DFT-LDA run on Rh2Cl2I3Br (#1) (remark: doubtful: it includes the strain energy of another functional's geometry) finished: mixing energy relative to RhClI2 and RhClBr2 in the C2/m structure = 2.020 meV per atom